{"formula": "gas-phase proton-transfer reaction TiF4 + HCl → TiClF3 + HF", "xc": "transition-state theory with Eckart tunneling on ωB97M-V//ωB97X-D3(BJ)", "remark": "this method missed its lab check on rates", "log₁₀ of the rate coefficient in cm³ molecule⁻¹ s⁻¹ at 100 °C in the high-pressure limit": -20.2, "log₁₀ of the rate coefficient in cm³ molecule⁻¹ s⁻¹ at 200 °C in the high-pressure limit": -18.6, "log₁₀ of the rate coefficient in cm³ molecule⁻¹ s⁻¹ at 300 °C in the high-pressure limit": -17.5, "log₁₀ of the rate coefficient in cm³ molecule⁻¹ s⁻¹ at 400 °C in the high-pressure limit": -16.7}
{"formula": "gas-phase reaction Mo(MeCp)(CO)2(NO) + Si(OH)(NH2)3 → Mo(OSi(NH2)3)(CO)2(NO) + MeCpH", "case": "second reactant: a molecular model of a silanol on nitride; surface modeled: silicon nitride; MeCpH: 1-methylcyclopentadiene", "xc": "transition-state theory with Eckart tunneling on PW6B95-D3(BJ)//ωB97X-D3(BJ)", "remark": "not checked against measurements; another of the model's groups binds in the highest saddle, which may lie too low; part of the path wasn't followed, so the barrier may be higher", "log₁₀ of the rate coefficient in cm³ molecule⁻¹ s⁻¹ at 100 °C in the high-pressure limit": -26.8, "log₁₀ of the rate coefficient in cm³ molecule⁻¹ s⁻¹ at 200 °C in the high-pressure limit": -24.8, "log₁₀ of the rate coefficient in cm³ molecule⁻¹ s⁻¹ at 300 °C in the high-pressure limit": -23.5, "log₁₀ of the rate coefficient in cm³ molecule⁻¹ s⁻¹ at 400 °C in the high-pressure limit": -22.5}
{"formula": "the gas-phase ligand exchange Ga(CH3)3 + SiH3N(CH3)2 → Ga(N(CH3)2)(CH3)2 + SiH3CH3", "xc": "transition-state theory with Eckart tunneling on PW6B95-D3(BJ)//ωB97X-D3(BJ)", "remark": "not checked against measurements", "log₁₀ of the rate coefficient in cm³ molecule⁻¹ s⁻¹ at 100 °C in the high-pressure limit": -24.3, "log₁₀ of the rate coefficient in cm³ molecule⁻¹ s⁻¹ at 200 °C in the high-pressure limit": -22.6, "log₁₀ of the rate coefficient in cm³ molecule⁻¹ s⁻¹ at 300 °C in the high-pressure limit": -21.4, "log₁₀ of the rate coefficient in cm³ molecule⁻¹ s⁻¹ at 400 °C in the high-pressure limit": -20.5}
{"formula": "the gas-phase oxidative addition Pt(CH2CHCH2)2 + Si2H6 → Pt(CH2CHCH2)2(SiH3)2", "xc": "transition-state theory with Eckart tunneling on ωB97M-V//ωB97X-D3(BJ)", "remark": "this method missed its lab check on rates; may be far slower at low pressure", "log₁₀ of the rate coefficient in cm³ molecule⁻¹ s⁻¹ at 100 °C in the high-pressure limit": -21.0, "log₁₀ of the rate coefficient in cm³ molecule⁻¹ s⁻¹ at 200 °C in the high-pressure limit": -19.7, "log₁₀ of the rate coefficient in cm³ molecule⁻¹ s⁻¹ at 300 °C in the high-pressure limit": -18.8, "log₁₀ of the rate coefficient in cm³ molecule⁻¹ s⁻¹ at 400 °C in the high-pressure limit": -18.1}
{"formula": "gas-phase ligand exchange between Si(CH3)3(N(CH3)2) and SiH2Cl2 to give SiCl(CH3)2(N(CH3)2) and SiH2ClCH3", "xc": "transition-state theory with Eckart tunneling on ωB97M-V//ωB97X-D3(BJ)", "remark": "not checked against measurements", "log₁₀ of the rate coefficient in cm³ molecule⁻¹ s⁻¹ at 100 °C in the high-pressure limit": -41.2, "log₁₀ of the rate coefficient in cm³ molecule⁻¹ s⁻¹ at 200 °C in the high-pressure limit": -35.8, "log₁₀ of the rate coefficient in cm³ molecule⁻¹ s⁻¹ at 300 °C in the high-pressure limit": -32.3, "log₁₀ of the rate coefficient in cm³ molecule⁻¹ s⁻¹ at 400 °C in the high-pressure limit": -29.8}
{"formula": "gas-phase reaction HfCp2Cl2 + SiH(OSiH3)3 → Hf(Si(OSiH3)3)CpCl2 + CpH", "case": "second reactant: a molecular model of a hydride; surface modeled: silica", "xc": "transition-state theory with Eckart tunneling on PBE0-D3(BJ)//ωB97X-D3(BJ)", "remark": "not checked against measurements", "log₁₀ of the rate coefficient in cm³ molecule⁻¹ s⁻¹ at 100 °C in the high-pressure limit": -47.6, "log₁₀ of the rate coefficient in cm³ molecule⁻¹ s⁻¹ at 200 °C in the high-pressure limit": -41.0, "log₁₀ of the rate coefficient in cm³ molecule⁻¹ s⁻¹ at 300 °C in the high-pressure limit": -36.7, "log₁₀ of the rate coefficient in cm³ molecule⁻¹ s⁻¹ at 400 °C in the high-pressure limit": -33.6}
{"formula": "gas-phase proton-transfer reaction SiCl4 + H2O2 → SiCl3OOH + HCl", "xc": "transition-state theory with Eckart tunneling on PBE0-D3(BJ)//ωB97X-D3(BJ)", "remark": "the same calculation in ωB97M-V missed its lab check on rates", "log₁₀ of the rate coefficient in cm³ molecule⁻¹ s⁻¹ at 100 °C in the high-pressure limit": -27.1, "log₁₀ of the rate coefficient in cm³ molecule⁻¹ s⁻¹ at 200 °C in the high-pressure limit": -24.3, "log₁₀ of the rate coefficient in cm³ molecule⁻¹ s⁻¹ at 300 °C in the high-pressure limit": -22.4, "log₁₀ of the rate coefficient in cm³ molecule⁻¹ s⁻¹ at 400 °C in the high-pressure limit": -21.1}
{"formula": "abstraction reaction Al(CH3)3 + OH → Al(CH2)(CH3)2 + H2O in the gas phase", "xc": "transition-state theory with Eckart tunneling on PW6B95-D3(BJ)//ωB97X-D3(BJ)", "remark": "in ωB97M-V at 300 °C it's limited by collisions, so only an upper bound; overstated, as the saddle lies below the reactants; the pair may be trapped as a complex", "log₁₀ of the rate coefficient in cm³ molecule⁻¹ s⁻¹ at 100 °C in the high-pressure limit": -9.2, "log₁₀ of the rate coefficient in cm³ molecule⁻¹ s⁻¹ at 200 °C in the high-pressure limit": -9.2, "log₁₀ of the rate coefficient in cm³ molecule⁻¹ s⁻¹ at 300 °C in the high-pressure limit": -9.1, "log₁₀ of the rate coefficient in cm³ molecule⁻¹ s⁻¹ at 400 °C in the high-pressure limit": -9.1}
{"formula": "the gas-phase reaction Ru(C2H5)Cp(CO)2 + Si(OH)4 → Ru(OSi(OH)3)(C2H5)(CO)2 + CpH", "case": "second reactant: a molecular model of a silanol, in a model with no Si-H; surface modeled: silica", "xc": "transition-state theory with Eckart tunneling on PW6B95-D3(BJ)//ωB97X-D3(BJ)", "remark": "not checked against measurements; another of the model's groups binds in the highest saddle, which may lie too low; part of the path wasn't followed, so the barrier may be higher", "log₁₀ of the rate coefficient in cm³ molecule⁻¹ s⁻¹ at 100 °C in the high-pressure limit": -33.6, "log₁₀ of the rate coefficient in cm³ molecule⁻¹ s⁻¹ at 200 °C in the high-pressure limit": -30.0, "log₁₀ of the rate coefficient in cm³ molecule⁻¹ s⁻¹ at 300 °C in the high-pressure limit": -27.6, "log₁₀ of the rate coefficient in cm³ molecule⁻¹ s⁻¹ at 400 °C in the high-pressure limit": -26.0}
{"formula": "gas-phase protolysis Cu(iPr-amd) + N2H4 → Cu(NH2NH) + HiPr-amd", "case": "HiPr-amd: N,N'-diisopropylacetamidine, iPr-amd: N,N'-diisopropylacetamidinate", "xc": "transition-state theory with Eckart tunneling on ωB97M-V//ωB97X-D3(BJ)", "remark": "this method missed its lab check on rates; in ωB97M-V at 300 °C it's limited by the products' separation, so only an upper bound; overstated, as the saddle lies below the reactants; the pair may be trapped as a complex", "log₁₀ of the rate coefficient in cm³ molecule⁻¹ s⁻¹ at 100 °C in the high-pressure limit": -19.2, "log₁₀ of the rate coefficient in cm³ molecule⁻¹ s⁻¹ at 200 °C in the high-pressure limit": -16.8, "log₁₀ of the rate coefficient in cm³ molecule⁻¹ s⁻¹ at 300 °C in the high-pressure limit": -15.3, "log₁₀ of the rate coefficient in cm³ molecule⁻¹ s⁻¹ at 400 °C in the high-pressure limit": -14.1}
{"formula": "the gas-phase abstraction RhH(CO)4 + H → Rh(CO)4 + H2", "xc": "transition-state theory with Eckart tunneling on ωB97M-V//ωB97X-D3(BJ)", "remark": "not checked against measurements", "log₁₀ of the rate coefficient in cm³ molecule⁻¹ s⁻¹ at 100 °C in the high-pressure limit": -11.0, "log₁₀ of the rate coefficient in cm³ molecule⁻¹ s⁻¹ at 200 °C in the high-pressure limit": -10.9, "log₁₀ of the rate coefficient in cm³ molecule⁻¹ s⁻¹ at 300 °C in the high-pressure limit": -10.7, "log₁₀ of the rate coefficient in cm³ molecule⁻¹ s⁻¹ at 400 °C in the high-pressure limit": -10.6}
{"formula": "gas-phase proton-transfer reaction ScCl3 + N2H4 → Sc(NH2NH)Cl2 + HCl", "xc": "transition-state theory with Eckart tunneling on r2SCAN-D4//ωB97X-D3(BJ)", "remark": "the same calculation in ωB97M-V missed its lab check on rates; overstated, as the saddle lies below the reactants; the pair may be trapped as a complex", "log₁₀ of the rate coefficient in cm³ molecule⁻¹ s⁻¹ at 100 °C in the high-pressure limit": -13.0, "log₁₀ of the rate coefficient in cm³ molecule⁻¹ s⁻¹ at 200 °C in the high-pressure limit": -12.3, "log₁₀ of the rate coefficient in cm³ molecule⁻¹ s⁻¹ at 300 °C in the high-pressure limit": -12.2, "log₁₀ of the rate coefficient in cm³ molecule⁻¹ s⁻¹ at 400 °C in the high-pressure limit": -12.2}
{"formula": "gas-phase ligand-exchange reaction MoOCl3 + BH3 → MoH(O)Cl2 + BH2Cl", "xc": "transition-state theory with Eckart tunneling on PBE0-D3(BJ)//ωB97X-D3(BJ)", "remark": "not checked against measurements; in ωB97M-V at 300 °C it's limited by collisions, so only an upper bound; overstated, as the saddle lies below the reactants", "log₁₀ of the rate coefficient in cm³ molecule⁻¹ s⁻¹ at 100 °C in the high-pressure limit": -9.2, "log₁₀ of the rate coefficient in cm³ molecule⁻¹ s⁻¹ at 200 °C in the high-pressure limit": -9.2, "log₁₀ of the rate coefficient in cm³ molecule⁻¹ s⁻¹ at 300 °C in the high-pressure limit": -9.1, "log₁₀ of the rate coefficient in cm³ molecule⁻¹ s⁻¹ at 400 °C in the high-pressure limit": -9.2}
{"formula": "the gas-phase ligand exchange SiH3N(CH3)2 + BCl3 → SiH2ClN(CH3)2 + BHCl2", "xc": "transition-state theory with Eckart tunneling on ωB97M-V//ωB97X-D3(BJ)", "remark": "not checked against measurements", "log₁₀ of the rate coefficient in cm³ molecule⁻¹ s⁻¹ at 100 °C in the high-pressure limit": -21.3, "log₁₀ of the rate coefficient in cm³ molecule⁻¹ s⁻¹ at 200 °C in the high-pressure limit": -20.1, "log₁₀ of the rate coefficient in cm³ molecule⁻¹ s⁻¹ at 300 °C in the high-pressure limit": -19.2, "log₁₀ of the rate coefficient in cm³ molecule⁻¹ s⁻¹ at 400 °C in the high-pressure limit": -18.6}
{"formula": "gas-phase ligand exchange Cu(Me-amd) + AlH3 → CuH + AlH2(Me-amd)", "case": "Me-amd: N,N'-dimethylacetamidinate", "xc": "transition-state theory with Eckart tunneling on PW6B95-D3(BJ)//ωB97X-D3(BJ)", "remark": "not checked against measurements; in ωB97M-V at 300 °C it's limited by collisions, so only an upper bound; overstated, as the saddle lies below the reactants; the pair may be trapped as a complex", "log₁₀ of the rate coefficient in cm³ molecule⁻¹ s⁻¹ at 100 °C in the high-pressure limit": -9.4, "log₁₀ of the rate coefficient in cm³ molecule⁻¹ s⁻¹ at 200 °C in the high-pressure limit": -9.3, "log₁₀ of the rate coefficient in cm³ molecule⁻¹ s⁻¹ at 300 °C in the high-pressure limit": -9.3, "log₁₀ of the rate coefficient in cm³ molecule⁻¹ s⁻¹ at 400 °C in the high-pressure limit": -9.2}
{"formula": "gas-phase ligand-exchange reaction WF6 + AlI3 → WF5I + AlFI2", "xc": "transition-state theory with Eckart tunneling on PW6B95-D3(BJ)//ωB97X-D3(BJ) (ωB97X-V for some structures)", "remark": "not checked against measurements; part of the path wasn't followed, so the barrier may be higher", "log₁₀ of the rate coefficient in cm³ molecule⁻¹ s⁻¹ at 100 °C in the high-pressure limit": -17.3, "log₁₀ of the rate coefficient in cm³ molecule⁻¹ s⁻¹ at 200 °C in the high-pressure limit": -16.7, "log₁₀ of the rate coefficient in cm³ molecule⁻¹ s⁻¹ at 300 °C in the high-pressure limit": -16.3, "log₁₀ of the rate coefficient in cm³ molecule⁻¹ s⁻¹ at 400 °C in the high-pressure limit": -16.0}
{"formula": "gas-phase protolysis WH2Cp2 + CH3OH → WH(CH3O)Cp2 + H2", "xc": "transition-state theory with Eckart tunneling on PW6B95-D3(BJ)//ωB97X-D3(BJ)", "remark": "the same calculation in ωB97M-V missed its lab check on rates", "log₁₀ of the rate coefficient in cm³ molecule⁻¹ s⁻¹ at 100 °C in the high-pressure limit": -44.6, "log₁₀ of the rate coefficient in cm³ molecule⁻¹ s⁻¹ at 200 °C in the high-pressure limit": -38.3, "log₁₀ of the rate coefficient in cm³ molecule⁻¹ s⁻¹ at 300 °C in the high-pressure limit": -34.0, "log₁₀ of the rate coefficient in cm³ molecule⁻¹ s⁻¹ at 400 °C in the high-pressure limit": -31.0}
{"formula": "the gas-phase oxidative addition Ru(C2H5)Cp(CO) + CH4 → RuH(C2H5)(CH3)Cp(CO)", "xc": "transition-state theory with Eckart tunneling on ωB97M-V//ωB97X-D3(BJ)", "remark": "this method missed its lab check on rates; a lower saddle may exist; may be far slower at low pressure", "log₁₀ of the rate coefficient in cm³ molecule⁻¹ s⁻¹ at 100 °C in the high-pressure limit": -23.8, "log₁₀ of the rate coefficient in cm³ molecule⁻¹ s⁻¹ at 200 °C in the high-pressure limit": -21.5, "log₁₀ of the rate coefficient in cm³ molecule⁻¹ s⁻¹ at 300 °C in the high-pressure limit": -20.0, "log₁₀ of the rate coefficient in cm³ molecule⁻¹ s⁻¹ at 400 °C in the high-pressure limit": -18.9}
{"formula": "the gas-phase insertion SiHCl3 + SiF2 → SiHF2SiCl3", "xc": "transition-state theory with Eckart tunneling on CCSD(T)//ωB97X-D3(BJ)", "remark": "the same calculation in ωB97M-V missed its lab check on rates; may be far slower at low pressure", "log₁₀ of the rate coefficient in cm³ molecule⁻¹ s⁻¹ at 100 °C in the high-pressure limit": -32.0, "log₁₀ of the rate coefficient in cm³ molecule⁻¹ s⁻¹ at 200 °C in the high-pressure limit": -28.3, "log₁₀ of the rate coefficient in cm³ molecule⁻¹ s⁻¹ at 300 °C in the high-pressure limit": -25.8, "log₁₀ of the rate coefficient in cm³ molecule⁻¹ s⁻¹ at 400 °C in the high-pressure limit": -24.1}
{"formula": "reaction ZnCl2(g) + SiHCl3(g) → Zn(SiCl3)Cl(g) + HCl(g)", "xc": "transition-state theory with Eckart tunneling on r2SCAN-D4//ωB97X-D3(BJ)", "remark": "not checked against measurements", "log₁₀ of the rate coefficient in cm³ molecule⁻¹ s⁻¹ at 100 °C in the high-pressure limit": -37.8, "log₁₀ of the rate coefficient in cm³ molecule⁻¹ s⁻¹ at 200 °C in the high-pressure limit": -32.5, "log₁₀ of the rate coefficient in cm³ molecule⁻¹ s⁻¹ at 300 °C in the high-pressure limit": -29.0, "log₁₀ of the rate coefficient in cm³ molecule⁻¹ s⁻¹ at 400 °C in the high-pressure limit": -26.6}
{"formula": "gas-phase abstraction Ir(EtCp)(chd) + OH → Ir(cyclo[C(CH2CH2)CHCHCHCH])(chd) + H2O", "case": "chd: 1,3-cyclohexadiene", "xc": "transition-state theory with Eckart tunneling on ωB97M-V//ωB97X-D3(BJ)", "remark": "not checked against measurements", "log₁₀ of the rate coefficient in cm³ molecule⁻¹ s⁻¹ at 100 °C in the high-pressure limit": -13.1, "log₁₀ of the rate coefficient in cm³ molecule⁻¹ s⁻¹ at 200 °C in the high-pressure limit": -13.2, "log₁₀ of the rate coefficient in cm³ molecule⁻¹ s⁻¹ at 300 °C in the high-pressure limit": -13.2, "log₁₀ of the rate coefficient in cm³ molecule⁻¹ s⁻¹ at 400 °C in the high-pressure limit": -13.2}
{"formula": "the gas-phase reaction HfCp2Cl2 + SiH(OSiH3)3 → HfHCp2Cl + SiCl(OSiH3)3", "case": "second reactant: a molecular model of a hydride; surface modeled: silica", "xc": "transition-state theory with Eckart tunneling on PW6B95-D3(BJ)//ωB97X-D3(BJ)", "remark": "not checked against measurements; part of the path wasn't followed, so the barrier may be higher", "log₁₀ of the rate coefficient in cm³ molecule⁻¹ s⁻¹ at 100 °C in the high-pressure limit": -27.9, "log₁₀ of the rate coefficient in cm³ molecule⁻¹ s⁻¹ at 200 °C in the high-pressure limit": -25.5, "log₁₀ of the rate coefficient in cm³ molecule⁻¹ s⁻¹ at 300 °C in the high-pressure limit": -23.9, "log₁₀ of the rate coefficient in cm³ molecule⁻¹ s⁻¹ at 400 °C in the high-pressure limit": -22.8}
{"formula": "the gas-phase reaction Ru(chd)(CO)2 + Si(OH)2(OSiH3)2 → RuH(OSi(OH)(OSiH3)2)(chd)(CO)2", "case": "second reactant: a molecular model of a geminal silanol; surface modeled: silica; chd: 1,3-cyclohexadiene", "xc": "transition-state theory with Eckart tunneling on PW6B95-D3(BJ)//ωB97X-D3(BJ)", "remark": "not checked against measurements", "log₁₀ of the rate coefficient in cm³ molecule⁻¹ s⁻¹ at 100 °C in the high-pressure limit": -26.5, "log₁₀ of the rate coefficient in cm³ molecule⁻¹ s⁻¹ at 200 °C in the high-pressure limit": -24.7, "log₁₀ of the rate coefficient in cm³ molecule⁻¹ s⁻¹ at 300 °C in the high-pressure limit": -23.4, "log₁₀ of the rate coefficient in cm³ molecule⁻¹ s⁻¹ at 400 °C in the high-pressure limit": -22.5}
{"formula": "formation of W(CH3O)(OH)Cl4 from WOCl4 and CH3OH via gas-phase addition", "xc": "transition-state theory with Eckart tunneling on CCSD(T)//ωB97X-D3(BJ) (ωB97X-V for some structures)", "remark": "not checked against measurements; may be far slower at low pressure; its basis overbinds saddles with such heavy atoms, so the barrier is probably too low", "log₁₀ of the rate coefficient in cm³ molecule⁻¹ s⁻¹ at 100 °C in the high-pressure limit": -23.9, "log₁₀ of the rate coefficient in cm³ molecule⁻¹ s⁻¹ at 200 °C in the high-pressure limit": -22.0, "log₁₀ of the rate coefficient in cm³ molecule⁻¹ s⁻¹ at 300 °C in the high-pressure limit": -20.7, "log₁₀ of the rate coefficient in cm³ molecule⁻¹ s⁻¹ at 400 °C in the high-pressure limit": -19.7}
{"formula": "the gas-phase abstraction Cu(acac)2 + CH3 → Cu(CH3C(O)CHC(CH2)O)(acac) + CH4", "case": "acac: acetylacetonate", "xc": "transition-state theory with Eckart tunneling on PBE0-D3(BJ)//ωB97X-D3(BJ)", "remark": "not checked against measurements", "log₁₀ of the rate coefficient in cm³ molecule⁻¹ s⁻¹ at 100 °C in the high-pressure limit": -15.3, "log₁₀ of the rate coefficient in cm³ molecule⁻¹ s⁻¹ at 200 °C in the high-pressure limit": -14.8, "log₁₀ of the rate coefficient in cm³ molecule⁻¹ s⁻¹ at 300 °C in the high-pressure limit": -14.4, "log₁₀ of the rate coefficient in cm³ molecule⁻¹ s⁻¹ at 400 °C in the high-pressure limit": -14.1}
{"formula": "gas-phase protolysis Ru(dmpd)2 + HCl → Ru(dmpd)Cl + Hdmpd", "case": "Hdmpd: 2,4-dimethyl-1,3-pentadiene, dmpd: 2,4-dimethylpentadienyl", "xc": "transition-state theory with Eckart tunneling on r2SCAN-D4//ωB97X-D3(BJ)", "remark": "the same calculation in ωB97M-V missed its lab check on rates", "log₁₀ of the rate coefficient in cm³ molecule⁻¹ s⁻¹ at 100 °C in the high-pressure limit": -18.4, "log₁₀ of the rate coefficient in cm³ molecule⁻¹ s⁻¹ at 200 °C in the high-pressure limit": -17.3, "log₁₀ of the rate coefficient in cm³ molecule⁻¹ s⁻¹ at 300 °C in the high-pressure limit": -16.5, "log₁₀ of the rate coefficient in cm³ molecule⁻¹ s⁻¹ at 400 °C in the high-pressure limit": -16.0}
{"formula": "gas-phase reaction Ru(chd)(CO)2 + Si(OH)3(Si(OH)3) → Ru(Si(OH)3)2(chd)(CO)2", "case": "second reactant: a molecular model of an oxygen vacancy, which is an Si-Si bond; surface modeled: silica; chd: 1,3-cyclohexadiene", "xc": "transition-state theory with Eckart tunneling on PW6B95-D3(BJ)//ωB97X-D3(BJ)", "remark": "not checked against measurements; overstated, as the saddle lies below the reactants", "log₁₀ of the rate coefficient in cm³ molecule⁻¹ s⁻¹ at 100 °C in the high-pressure limit": -14.2, "log₁₀ of the rate coefficient in cm³ molecule⁻¹ s⁻¹ at 200 °C in the high-pressure limit": -14.8, "log₁₀ of the rate coefficient in cm³ molecule⁻¹ s⁻¹ at 300 °C in the high-pressure limit": -15.2, "log₁₀ of the rate coefficient in cm³ molecule⁻¹ s⁻¹ at 400 °C in the high-pressure limit": -15.5}
{"formula": "gas-phase ligand-exchange reaction WOCl4 + Si2H6 → WH(O)Cl3 + SiH3SiH2Cl", "xc": "transition-state theory with Eckart tunneling on r2SCAN-D4//ωB97X-D3(BJ)", "remark": "not checked against measurements; part of the path wasn't followed, so the barrier may be higher", "log₁₀ of the rate coefficient in cm³ molecule⁻¹ s⁻¹ at 100 °C in the high-pressure limit": -26.2, "log₁₀ of the rate coefficient in cm³ molecule⁻¹ s⁻¹ at 200 °C in the high-pressure limit": -23.7, "log₁₀ of the rate coefficient in cm³ molecule⁻¹ s⁻¹ at 300 °C in the high-pressure limit": -22.1, "log₁₀ of the rate coefficient in cm³ molecule⁻¹ s⁻¹ at 400 °C in the high-pressure limit": -20.9}
{"formula": "the gas-phase protolysis Ni(acac)2 + HCl → Ni(acac)Cl + Hacac", "case": "Hacac: acetylacetone (enol), acac: acetylacetonate", "xc": "transition-state theory with Eckart tunneling on r2SCAN-D4//ωB97X-D3(BJ) (ωB97X-V for some structures)", "remark": "the same calculation in ωB97M-V missed its lab check on rates; a ground state's spin is unsure; overstated, as the saddle lies below the reactants", "log₁₀ of the rate coefficient in cm³ molecule⁻¹ s⁻¹ at 100 °C in the high-pressure limit": -11.0, "log₁₀ of the rate coefficient in cm³ molecule⁻¹ s⁻¹ at 200 °C in the high-pressure limit": -10.7, "log₁₀ of the rate coefficient in cm³ molecule⁻¹ s⁻¹ at 300 °C in the high-pressure limit": -11.0, "log₁₀ of the rate coefficient in cm³ molecule⁻¹ s⁻¹ at 400 °C in the high-pressure limit": -11.2}
{"formula": "gas-phase reaction HfCpCl3 + Si(NH2)(OSiH3)3 → Hf(NH2)CpCl2 + SiCl(OSiH3)3", "case": "second reactant: a molecular model of an amino group on oxide; surface modeled: silicon oxynitride", "xc": "transition-state theory with Eckart tunneling on r2SCAN-D4//ωB97X-D3(BJ)", "remark": "not checked against measurements; another of the model's groups binds in the highest saddle, which may lie too low", "log₁₀ of the rate coefficient in cm³ molecule⁻¹ s⁻¹ at 100 °C in the high-pressure limit": -25.1, "log₁₀ of the rate coefficient in cm³ molecule⁻¹ s⁻¹ at 200 °C in the high-pressure limit": -23.9, "log₁₀ of the rate coefficient in cm³ molecule⁻¹ s⁻¹ at 300 °C in the high-pressure limit": -23.1, "log₁₀ of the rate coefficient in cm³ molecule⁻¹ s⁻¹ at 400 °C in the high-pressure limit": -22.5}
{"formula": "gas-phase reaction Hf(CH3)2Cp2 + B(OH)(OSiH3)2 → Hf(OB(OSiH3)2)(CH3)Cp2 + CH4", "case": "second reactant: a molecular model of boron's hydroxyl; surface modeled: silica", "xc": "transition-state theory with Eckart tunneling on PW6B95-D3(BJ)//ωB97X-D3(BJ)", "remark": "not checked against measurements", "log₁₀ of the rate coefficient in cm³ molecule⁻¹ s⁻¹ at 100 °C in the high-pressure limit": -19.9, "log₁₀ of the rate coefficient in cm³ molecule⁻¹ s⁻¹ at 200 °C in the high-pressure limit": -19.4, "log₁₀ of the rate coefficient in cm³ molecule⁻¹ s⁻¹ at 300 °C in the high-pressure limit": -19.1, "log₁₀ of the rate coefficient in cm³ molecule⁻¹ s⁻¹ at 400 °C in the high-pressure limit": -18.8}
{"formula": "gas-phase reaction Si(CH3)3(NHSi(CH3)3) + SiF(OSiH3)3 → SiF(CH3)3 + Si(CH3)3(NHSi(OSiH3)3)", "case": "second reactant: a molecular model of a fluoride; surface modeled: silica", "xc": "transition-state theory with Eckart tunneling on PW6B95-D3(BJ)//ωB97X-D3(BJ)", "remark": "not checked against measurements; part of the path wasn't followed, so the barrier may be higher", "log₁₀ of the rate coefficient in cm³ molecule⁻¹ s⁻¹ at 100 °C in the high-pressure limit": -30.6, "log₁₀ of the rate coefficient in cm³ molecule⁻¹ s⁻¹ at 200 °C in the high-pressure limit": -28.1, "log₁₀ of the rate coefficient in cm³ molecule⁻¹ s⁻¹ at 300 °C in the high-pressure limit": -26.4, "log₁₀ of the rate coefficient in cm³ molecule⁻¹ s⁻¹ at 400 °C in the high-pressure limit": -25.2}